Within MACE-MPA-0 (machine-learned potential), Zr2Si3C5 (space group I-4m2) is found to have a volume of 12.6 Å³/atom.
Within TASK, Fe7Pt2Pd5 (space group P4/mmm) (in the unit cell of Fe7Pt2Ni5) is found to have a net magnetic moment of 1.71 μB/atom.